According to LAK on r2SCAN geometries, an O atom (bonded to 2 Ga and 2 Zn; to 2 Ga and 1 Zn without the defect; 2.84 Å from the defect) at interstitial H (charge -1; as a hydroxyl; nearest metals Zn at 2.5 Å, Ga at 2.6 Å, Ga at 2.6 Å, Zn at 2.7 Å and Zn at 2.9 Å) in amorphous Ga-Zn oxide (Ga:Zn = 1:1) (remark: such values missed their lab check; a learned potential made the glass; metals trap two of the electrons) has a quadrupole coupling C_Q of ¹⁷O of 2.07 MHz.

At the HSE level, substitutional Ti on the W site of freestanding single-layer Janus WSSe (2H phase) shows a most stable charge with Fermi level in mid gap of -1 e, a highest stable charge of 0.00 e and a lowest stable charge of -2 e.

According to r²SCAN, the antimony-antimony pair (SbSi–SbSi) in c-Si (N↑ − N↓ equivalent to 0 μB at q = +2 and 1 μB at q = +1) (remark: the pair isn't bound at some charges; depends on the cell's size; such values missed their lab check) has an emission width at 0 K (electron capture at charge +2) of 0.03 eV and an emission width at 0 K (hole capture at charge +1) of 0.04 eV.

According to RPBE on rescaled r2SCAN geometries, a self-supporting film (orientation (001), thickness 2.95 nm) of NbAs (No. 109) (asymmetric slab of 20 atomic layers, Nb-terminated top surface, T = 300 K, transport along the lower-conductivity in-plane <100> direction) (remark: not checked against measurements) has a ballistic conductance per width of 7.21 G₀/nm, a ballistic conductance per cross-sectional area of 0.188 ×10¹⁵ S/m², a ratio to the bulk's ballistic conductance per area of 3.52, a ratio to the bulk's conductivity (at the same constant relaxation time) of 2.60 and a share of the ballistic conductance in the majority spin channel of 50 %.

At the r²SCAN level, interstitial Si near the interface of Si4O5N2 on Si(001) (1.2 Å into the Si from interface 1, bonded to 1 N + 1 O + 1 Si at charge +2, bonded to 1 N + 3 Si at charge 0) (remark: one site in one model; the same calculation in HSE06 missed its lab check) shows an effective correlation energy U (charge +1) of 0.00 eV.

At the HSE06 on r2SCAN geometries level, an O atom (bonded to 2 In and 2 Zn at 1.91 to 2.26 Å) in amorphous indium-zinc oxide (2:1 In:Zn) (sample 3, generated by quenching, no defect introduced) (remark: such values missed their lab check; a learned potential made the glass) shows a quadrupole coupling C_Q of ¹⁷O of 2.20 MHz.

According to RPBE ΔSCF on r2SCAN+rVV10 geometries, a C atom (in C6H18N3Si; bonded to 3 H and N; C-N 1.45 Å) of reacted SiH(NMe2)3 (split into C6H18N3Si (on Pt) and H (on Pt)) on bare Pt(111) surface (adsorbed at a surface density of 0.94 × 10¹⁴ per cm²) (remark: its lab check passed, but had no case like this; other products may be lower; the hole is probably overscreened in this small cell) has a core-level C 1s binding energy (from the Fermi level, calibrated to one measured line) of 285.41 eV.

According to LAK on r2SCAN geometries, SiGe (space group F-43m) doped with 7.3×10²⁰ cm⁻³ V occupying 3.12% of the Si sublattice (non-SOC calculation, ordered alloy host at its undoped r2SCAN lattice constants, periodic neutral impurity array) (remark: not checked against measurements) has a mean energy of the majority-spin V d level in the valence band (above the valence band edge) of -0.58 eV, a bottom of the majority-spin V d level in the valence band (above the valence band edge) of -1.18 eV, a top of the majority-spin V d level in the valence band (above the valence band edge) of -0.33 eV, a filling of the majority-spin V d level in the valence band of 100 % and a share on V of the majority-spin V d level in the valence band of 56 %.

At the RPBE + transition-state theory with a kT/h prefactor level, an O vacancy near the interface between monoclinic HfO2(001) and amorphous SiO2, HfO2 on top (2.2 Å into the amorphous SiO2 from interface 1, total charge 0, reaction: among the atoms of Si-Si + NH3, a step that breaks Si-Si and N-H and forms Hf-O, Hf-N, Hf-O, Si-O and Si-H) (remark: one path at one site in one model; a more direct path may be much lower; not checked against measurements) shows a log10 of the zero-point-corrected forward rate per second (at 125 °C) of 4.2, a log10 of the zero-point-corrected forward rate per second (at 400 °C) of 8.0, a log10 of the zero-point-corrected reverse rate per second (at 125 °C) of -17.7 and a log10 of the zero-point-corrected reverse rate per second (at 400 °C) of -5.0.

At the BEEF-vdW on rev-vdW-DF2 geometries level, an ordered monolayer of C6H6O (R-OH → RO* + H*, R = phenyl, H* on a surface anion) on clean monoclinic WO3(001) (coverage 1.84 molecules nm⁻², 1 per surface cell) (remark: not checked against measurements; protons moved, so the layer isn't quite the equation's product) shows a reaction energy per molecule (from the uncoated surface and the gas, negative if favourable) of -0.77 eV.

According to r2SCAN with HSE06 band edges, a nickel dopant on a niobium site (NiNb) in trigonal NbLiO3 (remark: a charge may not be stable; this method missed its lab check on levels) has a zero phonon line (electron capture at charge -2) of 2.75 eV, a relaxation energy (electron capture at charge -2) of 1.01 eV, a mean phonon energy (electron capture at charge -2) of 79 meV, a lower bound on the Huang Rhys factor (electron capture at charge -2) of 12.8, a classical barrier to nonradiative capture (electron capture at charge -2) of 0.75 eV and an emission width at 300 K (electron capture at charge -2) of 0.70 eV.

According to ωB97X-D3(BJ), an intermediate of the gas-phase ligand exchange MoO2(acac)2 + BH3 → MoH(O)2(acac) + BH2OC(CH3)(CHC(CH3)(O)) (singlet, with both the old and the new bonds; acac: acetylacetonate) has a Mo-O distance (bond that the reaction breaks) of 1.96 Å, a Mo-O Mayer bond order (bond that the reaction breaks) of 0.65, a B-H distance (bond that the reaction breaks) of 1.24 Å, a B-H Mayer bond order (bond that the reaction breaks) of 0.68, a Mo-H distance (bond that the reaction forms) of 2.10 Å and a Mo-H Mayer bond order (bond that the reaction forms) of 0.25.

At the r2SCAN on HSE06 geometries level, the strontium-niobium pair (SrHf–NbHf) in monoclinic HfO2 (No. 14) (charge 0, spin 1/2, about C1 symmetry, nucleus: Hf with 7 O at 2.03 to 2.28 Å, 3.89 Å from the atom with the most spin) (remark: this charge is never the stable one) shows a net spin on the atom (in its Voronoi cell) of 0.005 electrons.

At the r2SCAN+rVV10 level, a 5-atom Mg cluster on the bare, p(2×2)-reconstructed Ge(100) surface with buckled dimers (lowest in energy among the heaped or upright isomers) (remark: may include a change of the surface itself; an atom lies within the surface) shows a shortest Mg-Mg distance within the cluster of 2.89 Å, a shortest distance to a surface Ge atom of 2.59 Å, a net Hirshfeld spin moment on the cluster of 0.0 μB and an adhesion energy against the free cluster frozen in this shape (positive if bound) of 8.12 eV.

At the RPBE on r2SCAN geometries level, Be migration by the vacancy mechanism in ZrB2 (P6/mmm) (on Zr's site, paired with a vacancy of Zr) (remark: the same calculation in r2SCAN missed its lab check; may not be converged with the cell's size; an upper bound) shows an activation energy of diffusion at a fixed vacancy concentration of 4.15 eV.

At the r2SCAN-D4//ωB97X-D3(BJ) level, the vapor-phase conversion of ZrH2Cl2 and SiH4 into ZrH3Cl and SiH3Cl by exchange of ligands (remark: not checked against measurements) shows a reaction enthalpy at 298 K of 138.4 kJ/mol.

At the HSE level, a substitutional selenium atom (SeC) in C (No. 227) (charge state +1, 1 unpaired electron) (remark: from a small supercell, whose images affect the defect strongly) shows an on-site force constant of Se (softest direction) of 37.9 eV/Å², an on-site force constant of Se (intermediate direction) of 47.8 eV/Å² and an on-site force constant of Se (stiffest direction) of 52.5 eV/Å².

At the HSE06 on r2SCAN geometries level, an In atom (bonded to 6 O; 3.31 Å from the defect) at an O vacancy (charge +2; the missing O was bonded to 3 In; nearest metals In at 2.1 Å, In at 2.3 Å, In at 2.4 Å, In at 3.0 Å and In at 3.2 Å) in In-Ga-Zn oxide (amorphous, 5:1:6 metal atomic ratio) (remark: such values missed their lab check, which had only other elements; a learned potential made the glass) shows a quadrupole coupling C_Q of ¹¹⁵In of 179 MHz.

According to r2SCAN on r2SCAN+rVV10 geometries, a C atom (in CHO2; bonded to H and 2 O) of reacted HCOOH (split into CHO2 (on Sn) and H (on O)) on SnO2(110) (rutile, clean surface) (adsorbed at a surface density of 0.78 × 10¹⁴ per cm²) (remark: other products may be lower) has a Bader charge of C (ground state) of 1.65 e.

According to r²SCAN, the magnesium-fluorine pair (MgSc–FO) in C-type Sc2O3 (charge 0, on the Sc site with 6 O at 2.12 Å, atom: F with 3 Sc at 2.17 to 2.28 Å, 1 Mg at 2.20 Å and 5 O at 2.68 to 2.76 Å, part of the defect) has a Bader charge of F (ground state) of -0.85 e.

According to ωB97M-V//r2SCAN+rVV10, SiH3(NMe2) adsorbed on fluorinated bixbyite Y2O3(111), with 9.3 F per nm² (coverage 0.52 per nm², intact) (remark: not checked against measurements; one of several forms of this termination) has an adsorption energy (negative if bound) of -1.16 eV.

According to PBEsol on r2SCAN geometries, cadmium diffusing by the vacancy mechanism in IrSi (No. 62) (Si-site species + V_Si pair, cell setting with b < a < c) (remark: not checked against measurements) has a solute-vacancy binding energy (positive if they attract) of 0.37 eV.

At the r²SCAN level, an O atom (bonded to 1 Ga and 3 Zn at 1.88 to 2.04 Å) in amorphous In-Ga-Zn oxide (In:Ga:Zn = 1:3:6) (defect-free, quenched sample 7) (remark: such values missed their lab check; a learned potential made the glass) shows a quadrupole coupling C_Q of ¹⁷O of 2.48 MHz and a field-gradient asymmetry η of 0.48.

According to r²SCAN, an O atom (bonded to 4 In; 3.28 Å from the defect) at interstitial H (charge +1; as a hydroxyl; nearest metals In at 2.4 Å, In at 2.4 Å, In at 2.5 Å, In at 2.7 Å and In at 3.5 Å) in amorphous In2O3 (remark: not checked against measurements; a learned potential made the glass; the structure isn't a minimum in HSE06; without the cell's charged background, about 0.2 eV higher per unit of positive charge; with the core hole its sign may differ) has an initial-state O 1s binding-energy shift (relative to its element's mean in the defect-free film) of -0.11 eV and an initial-state O 1s binding-energy shift (relative to the same atom without the defect) of 0.05 eV.

According to r²SCAN, germanium diffusing by the vacancy mechanism in Al2Pt (No. 225) (substituting for Al, as a complex with a vacant Al site) (remark: this method missed its lab check) has an activation energy of diffusion at a fixed vacancy concentration of 1.11 eV.

According to rev-vdW-DF2, the band of the O-C stretch of CH3 bonded to O (mixed with the Si-O stretch of O bonded to Hf and Si; the 3rd highest in wavenumber of 3 such; 2 modes per cell) at the reacting site before the step O-H* + O-Hf(OMe)3* → (O)2Hf(OMe)2* + MeOH (earlier: Hf(OMe)4 monomer binds at O-H and loses OMe as MeOH) on OH-terminated amorphous SiO2 (4.1 OH nm⁻²) (1.5 nm² surface cell) (remark: not checked against measurements; one small patch, and a learned potential made the glass) has an infrared intensity (per cell, field normal to the surface) of 350 km/mol.

According to transition-state theory on RPBE//r2SCAN+rVV10, the etch step (*Si)2SiCl2 + Cl2(g) → (*Si)SiCl3 + *SiCl (Cl2 breaking the Si-Si back bond; once the site has reacted with 1 Cl2) on Si0.5Ge0.5(100)-(2×1), with one Cl on each dimer atom (at the Si that starts bonded to Cl at 2.04, Cl at 2.06, Si at 2.33 and Si at 2.33 Å, whose 2.33 Å bond breaks, 1.22 nm² cell) (remark: r2SCAN+rVV10 missed its lab check on barriers; a higher saddle may lie on the way; a lower path may exist; includes the strain of a crowded layer; one random arrangement of the alloy) has a log10 of the rate of crossing the barrier in s⁻¹ (from the gas at 1 Torr, per free site, 25 °C) of -27.0, a log10 of the rate of crossing the barrier in s⁻¹ (from the gas at 1 Torr, per free site, 250 °C) of -14.4 and a log10 of the rate of crossing the barrier in s⁻¹ (from the gas at 1 Torr, per free site, 600 °C) of -7.6.

At the LDA + Kubo-Greenwood on PBEsol geometries level, random substitution of titanium by palladium in TiSi2 (No. 70) (c = 2.9/100 per lattice site, or 9% relative to Ti sites only, static ions, directional average) shows a residual resistivity of 122 μΩ cm and a residual resistivity per defect concentration of 43 μΩ cm per % of sites.

At the HISS level, an O vacancy near the interface of SiO2 on relaxed Si0.25Ge0.75(001) (1.6 Å into the amorphous SiO2 from interface 2, at a site bonded to 2 Si) (remark: one site in one model; shallow levels aren't counted) shows a stable charge across the gap of Si0.25Ge0.75 of 0.00 e.

At the harmonic transition-state theory on r2SCAN+rVV10//rev-vdW-DF2 level, (CH3)2NNH2(a) → CH3N(CH2)NH2(a) + H(a) on the Ru(0001) surface with a preadsorbed oxygen density of 9.8 atoms/nm² (supercell area of 1.02 nm²) (remark: the same calculation in rev-vdW-DF2 missed its lab check on clean surfaces' barriers; may be too fast, as any rise to the separated fragments isn't counted) shows a log10 of the forward rate constant in s⁻¹ (200 °C) of 2.0, a log10 of the forward rate constant in s⁻¹ (300 °C) of 4.1 and a log10 of the forward rate constant in s⁻¹ (400 °C) of 5.5.

At the optB88-vdW//rev-vdW-DF2 level, cyclo[CH(SiI3)CHCHCHCH]* → Cp(ads) + SiI3* on the Si-terminated (110) surface of Mo5Si3 (remark: not checked against measurements) shows a reaction energy (each species adsorbed separately) of -0.59 eV.

At the harmonic transition-state theory on optB88-vdW//rev-vdW-DF2 level, Ni(CH3N(CH2)CH2CH2N(CH3)CH3)Cl2(ad) → NiCl2(ad) + CH3N(CH2)CH2CH2N(CH3)CH3(ad) on Ni2Al3(10-11) (Al-terminated) (remark: the same calculation in rev-vdW-DF2 missed its lab check on barriers) shows a log10 of the forward rate constant in s⁻¹ (200 °C) of 7.3, a log10 of the forward rate constant in s⁻¹ (300 °C) of 8.3, a log10 of the forward rate constant in s⁻¹ (400 °C) of 9.0 and a log10 of the backward rate constant in s⁻¹ (300 °C, per site at unit coverages) of 4.5.